[DFT (r2SCAN)] Zr6AgIn intermetallic (space group Pm-3): unscreened plasma energy of free electrons = 3.24 eV, lowest plasmon = 15.47 eV, plasmonic quality −ε1/ε2 at 633 nm = 0.74, sunlight absorbed by an opaque piece = 32 %, daylight through a 10 nm film = 23 %, mean interband ε2 from 800 to 2500 nm = 61
[DFT (r2SCAN)] HfRh5Zn2 intermetallic (space group I4/mmm): elastic constant (C11) = 333 GPa, elastic constant (C12) = 135 GPa, elastic constant (C13) = 183 GPa, elastic constant (C33) = 266 GPa, elastic constant (C44) = 137 GPa, elastic constant (C66) = 113 GPa
[DFT (r2SCAN)] Ni2RhPt (space group I-4m2): mean Bader charge (Ni) = 0.29 e, mean Bader charge (Rh) = -0.05 e, mean Bader charge (Pt) = -0.53 e
[DFT (r2SCAN)] CuAu8Al2 intermetallic (space group P-1): states at the Fermi level per eV per atom of its element (Cu 3d) = 0.11, states at the Fermi level per eV per atom of its element (Au 5d) = 0.074, states at the Fermi level per eV per atom of its element (Al 3p) = 0.36